1. Ag8Cu [P-1], (001) facet, 18.3 Å film: vdW-DF3-opt1 work function φ 4.43 eV